Cs2SnBr3ClI2 (Fmm2) | HSE06 | mean distance from Cl to its nearest neighbour: 2.464 Å